Simulation summary

Crystal	Symmetry	System	Method	Remark	Tensile surface stress averaged over directions [N/m]
fergusonite YNbO4	C2/c	(010) surface, ending in 2 O over Y	r2SCAN	-	1.2
CoMn(PO4)2(10-1) surface	No. 11	terminated by 2 O over O	r2SCAN+U	-	-0.3
Rb2UO2Cl4·2H2O	P-1	(001) surface, ending in OH over ClH	r2SCAN	-	0.0
strontium zinc nitride Sr6Zn2N	No. 14	(10-2) face, terminated by Sr over Sr and Zn	r2SCAN	-	0.2
Ca3Au2Bi2 intermetallic	No. 65	(111) face, terminated by Au over Ca	r2SCAN+rVV10	-	0.9
NdPdSn intermetallic	No. 62	(100) face, terminated by Nd over PdSn	r2SCAN	-	0.7
RhSi (rhodium silicide)	No. 62	(001) face, terminated by Si over Rh	r2SCAN	-	-0.8
potassium thallium oxide KTlO2	No. 166	(21-34) face, terminated by KTlO2 over KTlO2	r2SCAN	-	1.2
PuNi3-type YIr3(01-12) surface	-	terminated by 3 Ir over Y	r2SCAN	-	3.1
UTe4Br5(001) surface	No. 2	terminated by Br over Te	r2SCAN+rVV10	-	0.1
perovskite-type YRh3B(110) surface	-	terminated by a half-occupied layer of Rh over YRhB	r2SCAN	-	2.1
SrPt3P	P4/nmm	(201) surface, ending in P over Pt	r2SCAN	-	1.7
holmium selenide HoSe2	No. 129	(100) face, terminated by HoSe2 over HoSe2	r2SCAN	-	0.7
zirconium niobium carbide Zr3NbC4	No. 166	(01-12) face, terminated by a half-occupied layer of C over a half-occupied layer of Zr, a half-occupied layer of C and ZrNb	r2SCAN	-	0.1
cobalt aluminum silicide Co5Al4Si	No. 123	(110) face, terminated by Co5Al4Si over Co5Al4Si	r2SCAN	-	3.3
zirconium cobalt silicide ZrCoSi	No. 62	(100) face, terminated by a half-occupied layer of Zr over Co	r2SCAN	-	2.0
C4H6DyFO6(110) surface	No. 12	terminated by O over DyHO	r2SCAN+rVV10	4f levels left out	0.2
Ba8CuIn2 intermetallic	No. 12	(100) face, terminated by a half-occupied layer of Cu over Ba	r2SCAN	-	0.3
Zr2VFe3 intermetallic	No. 166	(10-11) face, terminated by a half-occupied layer of Fe over Zr	r2SCAN	-	2.4
Zr5C4O	R-3m	(0001) surface, ending in half a plane of O over Zr	r2SCAN	-	0.0
Ni2Ga3 intermetallic	No. 164	(01-11) face, terminated by Ga over Ni	r2SCAN	-	1.2
CaMn2P2	I4/mmm	(001) surface, ending in half a plane of Ca over P	r2SCAN	-	-0.2
ZnSe	Fm-3m	(100) surface, ending in ZnSe over ZnSe	r2SCAN	-	1.9
lanthanum rhodium aluminum germanide La2RhAl4Ge2	No. 139	(101) face, terminated by Al over Ge	r2SCAN	-	1.3
UO2(OH)2 (uranyl hydroxide)	No. 64	(010) face, terminated by OH over O	r2SCAN+rVV10	-	-0.7
BaSi	Cmcm	(001) surface, ending in BaSi over BaSi	r2SCAN	-	0.9
yttrium rhodium germanide Y2Rh3Ge5	No. 72	(101) face, terminated by Rh over Ge	r2SCAN	-	2.1
HoAgPb	P63mc	(10-10) surface, ending in half a plane of Ho over AgPb	r2SCAN	-	-0.6
cesium scandium chloride CsScCl3	No. 194	(11-20) face, terminated by a half-occupied layer of Cl over CsScCl	r2SCAN+rVV10	-	-0.1
niobium molybdenum antimonide Nb4MoSb4	No. 87	(100) face, terminated by Sb over Nb	r2SCAN	-	1.0
Zn2TiO4	P4322	(100) surface, ending in half a plane of Zn over 2 O	r2SCAN	-	0.4
SrCaAu4 intermetallic	No. 191	(0001) face, terminated by a half-occupied layer of Sr over 2 Au	r2SCAN	-	0.0